Formula, System, Method, Remark, Result
"NH2/NH-terminated amorphous Si3N4 (4.3 NH2/nm², 4.3 NH/nm²)", "reaction RuCpEt(CO)2 → Ru(C5H5)Et(CO)* + CO (RuCpEt(CO)2 = dicarbonyl(cyclopentadienyl)(ethyl)ruthenium) at a full inhibitor layer of acetic acid (bound by AcOH + NH2* → C2H3O2* + NH3; 4.3 per nm²), 1.16 nm² surface unit cell, gas-phase pressure of 10 Pa", transition-state theory on ωB97M-V//r2SCAN+rVV10, not checked against measurements; a higher saddle may lie on the way; its edge-sharing tetrahedra may be unusually reactive; no saddle was found; one patch of a glass that a learned potential made; the products lie above the transition state; the slab has a lower form; with estimated vibrations, "log10 of the net rate per site in s⁻¹ at 150 °C, for this reaction in the absence of competing ones -22.8; log10 of the net rate per site in s⁻¹ at 250 °C, for this reaction in the absence of competing ones -18.9; log10 of the net rate per site in s⁻¹ at 350 °C, for this reaction in the absence of competing ones -16.2"
amorphous HfO2 surface with an OH density of 6.7 nm⁻², "reaction O-[C3H9Si]* + HfI4 → O-HfI3* + [C3H9Si]I at a full inhibitor layer of (dimethylamino)trimethylsilane (bound by SiMe3(NMe2) + H* → SiC3H9* + C2H7N; 2.5 per nm²), 1.19 nm² surface unit cell, gas-phase pressure of 10 Pa", transition-state theory on rev-vdW-DF2//r2SCAN+rVV10, "not checked against measurements; from a constrained structure, not a true saddle; one patch of a glass that a learned potential made; with estimated vibrations", "log10 of the net rate per site in s⁻¹ at 150 °C, for this reaction in the absence of competing ones -5.5; log10 of the net rate per site in s⁻¹ at 250 °C, for this reaction in the absence of competing ones -4.8; log10 of the net rate per site in s⁻¹ at 350 °C, for this reaction in the absence of competing ones -4.4"
clean Ru(0001), "reaction [C6H5N]H* + Hf(NMe2)4 → [C6H5N]Hf(NMe2)3* + HNMe2 (Hf(NMe2)4 = tetrakis(dimethylamido)hafnium) at a full inhibitor layer of aniline (bound by aniline → C6H6N* + ½ H2; 1.9 per nm²), 1.57 nm² surface unit cell, gas-phase pressure of 10 Pa", transition-state theory on r2SCAN+rVV10, not checked against measurements; with estimated vibrations, "log10 of the net rate per site in s⁻¹ at 150 °C, for this reaction in the absence of competing ones 1.2; log10 of the net rate per site in s⁻¹ at 250 °C, for this reaction in the absence of competing ones -0.3; log10 of the net rate per site in s⁻¹ at 350 °C, for this reaction in the absence of competing ones -1.3"
amorphous Al2O3 surface with an OH density of 7.2 nm⁻², "reaction O-[C3H9Si]* + GaCl3 → O-GaCl2* + [C3H9Si]Cl at a full inhibitor layer of (dimethylamino)trimethylsilane (bound by SiMe3(NMe2) + H* → SiC3H9* + C2H7N; 2.7 per nm²), less one molecule per cell,, 1.11 nm² surface unit cell, gas-phase pressure of 10 Pa", transition-state theory on HSE06-D3(BJ)//r2SCAN+rVV10, not checked against measurements; one patch of a glass that a learned potential made; the slab has a lower form; with estimated vibrations, "log10 of the net rate per site in s⁻¹ at 150 °C, for this reaction in the absence of competing ones -12.1; log10 of the net rate per site in s⁻¹ at 250 °C, for this reaction in the absence of competing ones -7.3; log10 of the net rate per site in s⁻¹ at 350 °C, for this reaction in the absence of competing ones -4.0"
"methylated amorphous SiO2 (a model of SiOCH), with 2.8 Si-CH3 and 1.4 OH per nm², carrying the product of Ru(chd)(CO)3 → Ru(chd)(CO)2* + CO", "reaction Ru(chd)(CO)2* + H2 → Ru(chd)(CO)(H2)* + CO, 1.45 nm² surface unit cell, gas-phase pressure of 10 Pa", transition-state theory on r2SCAN+rVV10, "not checked against measurements; an approximate top, which may be no true saddle; an unconfirmed saddle; one patch of a glass that a learned potential made; the slab may have a lower form; with estimated vibrations", "log10 of the net rate per site in s⁻¹ at 150 °C, for this reaction in the absence of competing ones -14.8; log10 of the net rate per site in s⁻¹ at 250 °C, for this reaction in the absence of competing ones -11.5; log10 of the net rate per site in s⁻¹ at 350 °C, for this reaction in the absence of competing ones -9.2; log10 of the net rate per site in s⁻¹ at 450 °C, for this reaction in the absence of competing ones -7.6"
bare W(110), "reaction [C6H5N]H* + Hf(MeCp)2Me(OMe) → [C6H5N]Hf(MeCp)2(OMe)* + CH4 (Hf(MeCp)2Me(OMe) = methoxo(methyl)bis(methylcyclopentadienyl)hafnium) at a full inhibitor layer of aniline (bound by aniline → C6H6N* + ½ H2; 2.0 per nm²), 1.48 nm² cell, gas at 10 Pa", transition-state theory on r2SCAN+rVV10, not checked against measurements; a spectator ligand has slipped on or left its metal; with estimated vibrations, "log10 of the net rate per site in s⁻¹ at 150 °C, for this reaction in the absence of competing ones -5.5; log10 of the net rate per site in s⁻¹ at 250 °C, for this reaction in the absence of competing ones -5.3; log10 of the net rate per site in s⁻¹ at 350 °C, for this reaction in the absence of competing ones -5.1"
"hydroxylated monoclinic ZrO2(-111), with 4.5 bridging OH per nm²", "reaction Mo(PhEt)2 → Mo(PhEt)* + PhEt (Mo(PhEt)2 = bis(ethylbenzene)molybdenum), 1.33 nm² cell, gas at 10 Pa", transition-state theory on HSE06-D3(BJ)//r2SCAN+rVV10, r2SCAN+rVV10 missed its lab check on sticking probabilities; a higher saddle may lie on the way; a lower path may exist; an upper limit, "log10 of the net rate per site in s⁻¹ at 150 °C, for this reaction in the absence of competing ones -5.9; log10 of the net rate per site in s⁻¹ at 250 °C, for this reaction in the absence of competing ones -4.0; log10 of the net rate per site in s⁻¹ at 350 °C, for this reaction in the absence of competing ones -3.5; log10 of the net rate per site in s⁻¹ at 450 °C, for this reaction in the absence of competing ones -3.1"
clean Mo(110), "reaction [C4H9S]* + SiH3(NiPr2) → NiPr2* + [C4H9S]SiH3 (SiH3(NiPr2) = (diisopropylamino)silane) at a full inhibitor layer of butanethiol (bound by BuSH → C4H9S* + ½ H2; 5.9 per nm²), less one molecule per cell,, 1.54 nm² surface unit cell, gas-phase pressure of 10 Pa", transition-state theory on rev-vdW-DF2//r2SCAN+rVV10, "not checked against measurements; from a constrained structure, not a true saddle; the final products' energy is unknown; with estimated vibrations", "log10 of the net rate per site in s⁻¹ at 150 °C, for this reaction in the absence of competing ones -46.0; log10 of the net rate per site in s⁻¹ at 250 °C, for this reaction in the absence of competing ones -37.5; log10 of the net rate per site in s⁻¹ at 350 °C, for this reaction in the absence of competing ones -31.8"
amorphous TiO2 surface with an OH density of 4.1 nm⁻², "reaction [C6H6N]* + MoO2Cl2 → Cl* + [C6H6N]MoO2Cl at a full inhibitor layer of aniline (bound by aniline + OH* → C6H6N* + H2O; 2.7 per nm²), less one molecule per cell,, 1.46 nm² surface unit cell, gas-phase pressure of 10 Pa", transition-state theory on optB88-vdW//r2SCAN+rVV10, not checked against measurements; a higher saddle may lie on the way; an unconfirmed saddle; one patch of a glass that a learned potential made; the separated products may be too high; with estimated vibrations, "log10 of the net rate per site in s⁻¹ at 250 °C, for this reaction in the absence of competing ones 4.2; log10 of the net rate per site in s⁻¹ at 400 °C, for this reaction in the absence of competing ones 4.1; log10 of the net rate per site in s⁻¹ at 550 °C, for this reaction in the absence of competing ones 3.7"
clean Cu(111), "reaction HfCp(NMe2)3 → C11H22HfN3* + H* (by C-H scission; HfCp(NMe2)3 = (cyclopentadienyl)tris(dimethylamido)hafnium) at a full inhibitor layer of trichloro(propyl)silane (bound by Si(nPr)Cl3 → SiC3H7Cl2* + Cl*; 2.0 per nm²), less one molecule per cell,, 1.48 nm² surface unit cell, gas-phase pressure of 10 Pa", transition-state theory on r2SCAN+rVV10, "not checked against measurements; an unconfirmed saddle; assumes that the H is carried off; the inhibitors move aside, over an unknown barrier; with estimated vibrations", "log10 of the net rate per site in s⁻¹ at 150 °C, for this reaction in the absence of competing ones 4.1; log10 of the net rate per site in s⁻¹ at 250 °C, for this reaction in the absence of competing ones 4.1; log10 of the net rate per site in s⁻¹ at 350 °C, for this reaction in the absence of competing ones 3.8"
Cu2O(100) with 5.6 bridging OH per 100 Å² (model for the native oxide on copper), "reaction O-H* + Hf(NMe2)4 → O-Hf(NMe2)3* + HNMe2 (Hf(NMe2)4 = tetrakis(dimethylamido)hafnium) at a full inhibitor layer of 3-hexyne (bound by hexyne + H* → C6H11*; 2.8 per nm²), 1.43 nm² surface unit cell, gas-phase pressure of 10 Pa", transition-state theory on rev-vdW-DF2//r2SCAN+rVV10, not checked against measurements; with estimated vibrations, "log10 of the net rate per site in s⁻¹ at 150 °C, for this reaction in the absence of competing ones -26.0; log10 of the net rate per site in s⁻¹ at 250 °C, for this reaction in the absence of competing ones -22.0; log10 of the net rate per site in s⁻¹ at 350 °C, for this reaction in the absence of competing ones -19.3"
clean TiN(100), "reaction Mo(PhEt)2 → C16H19Mo* + H* (by C-H scission, on the surface's metal atoms; Mo(PhEt)2 = bis(ethylbenzene)molybdenum) at a full inhibitor layer of ethanol (bound by EtOH → C2H5O* + ½ H2; 6.7 per nm²), 1.78 nm² surface unit cell, gas-phase pressure of 10 Pa", transition-state theory on optB88-vdW//r2SCAN+rVV10, not checked against measurements; assumes that the H is carried off; its electronic state is in doubt; no saddle was found; other bonds change too; the products lie above the transition state; with estimated vibrations, "log10 of the net rate per site in s⁻¹ at 150 °C, for this reaction in the absence of competing ones -21.9; log10 of the net rate per site in s⁻¹ at 250 °C, for this reaction in the absence of competing ones -17.9; log10 of the net rate per site in s⁻¹ at 350 °C, for this reaction in the absence of competing ones -15.2"
"amorphous WO3 surface bearing 4.1 OH groups per square nanometer, a model of the native oxide on W metal", "reaction MoCl5 → MoCl4* + Cl* at a full inhibitor layer of bis(dimethylamino)dimethylsilane (bound by SiMe2(NMe2)2 + 2 H* → SiC4H13N* + C2H7N; 2.0 per nm²), 1.46 nm² surface unit cell, gas-phase pressure of 10 Pa", transition-state theory on rev-vdW-DF2//r2SCAN+rVV10, "not checked against measurements; a product has no bond to the surface, and might desorb; from a constrained structure, not a true saddle; one patch of a glass that a learned potential made; other bonds change too; the product can fall back, so it assumes a further step that takes 1 s; the reference layer relaxed to a lower form; with estimated vibrations", "log10 of the net rate per site in s⁻¹ at 250 °C, for this reaction in the absence of competing ones -4.3; log10 of the net rate per site in s⁻¹ at 400 °C, for this reaction in the absence of competing ones -6.4; log10 of the net rate per site in s⁻¹ at 550 °C, for this reaction in the absence of competing ones -7.6"